Simulation summary

With DFT-PBEsol, we obtain for PbMgSn3Se2Te3 (space group Amm2) ((001) plane strained biaxially by +1%, remaining dimensions unchanged) (remark: doubtful: the gap is so narrow that the bands may be crossed or inverted) a calculated electronic band gap of 0.08 eV.